First-principles data

| Crystal | Symmetry | Case | Theory | Remark | Result |
|---|---|---|---|---|---|
| NiRhScSi₃ | #12 | Sn_Si center (3-fold site), 1 in 24 | SCAN+rVV10 | - | DOS near EF (about ±0.4 eV) 0.350 states/eV per atom |
| (100) Cd₆SSe₅ surface | #65 | 8.4 Å film | DFT-LDA | - | DOS near EF (about ±0.2 eV) 0.312 states/eV per atom |
| S₆Sn₂Ta | #12 | sheet, 1 layer | HSE06+D3(BJ) | doubtful | work function φ 5.53 eV |
| AgGa4Al3 | P-1 | - | HSE06 hybrid DFT | - | DOS near EF (about ±0.4 eV) 0.342 states/eV per atom |
| OsSbTe | #14 | - | DFT (PBEsol) | doubtful: two programs disagree under PBEsol | formation enthalpy -0.11 eV per atom |
| PtAg3 | - | (11-20) film, about 8 Å thick ({110} on the underlying cubic axes), with Cu for the outermost Ag | HSE06 hybrid DFT | - | calculated E_gap 0.00 eV |
| MgPt₄Sc₅ | #123 | V_Mg× center, 40-atom cell, from the pure elements | r2SCAN meta-GGA | doubtful | formation energy E_f 1.24 eV |
| (100) GaRh₂V surface | #139 | 5.9 Å film | HISS | - | calculated E_gap 0.00 eV |
| NbPdSi | Pnma | (010) surface, 9.4 Å film | r2SCAN meta-GGA | - | average nearest-neighbor distance 2.487 Å; distance between the top and bottom atomic planes of the slab 7.692 Å; closest atom–atom distance 2.369 Å |
| copper(III) oxide (Cu₂O₃) | #43 | - | r2SCAN meta-GGA | - | calculated E_gap 0.42 eV |
| (110) Al₅Fe₄Ni surface | #123 | 6.1 Å film | HSE06 hybrid DFT | doubtful | work function φ 4.61 eV |
| (010) Ge₂PtTi surface | #26 | 12.9 Å film | DFT-LDA | - | work function φ 5.10 eV |
| Br₆CsLi₂Y | #1 | - | HSE06 hybrid DFT | - | cell length a 7.408 Å; b 7.790 Å; c-axis length 7.950 Å |
| Bi₃S₃Se | #11 | Cl_Se center, 1 in 4 | DFT (PBEsol) | doubtful | energy of substitution -0.29 eV |
| Ag₂GeMgTe₄ | #121 | - | mBEEF | - | calculated minimum vertical band gap 0.353 eV |
| Al₉CuNiPt₄ | #1 | - | r2SCAN meta-GGA | - | DOS near EF (about ±0.4 eV) 0.447 states/eV per atom |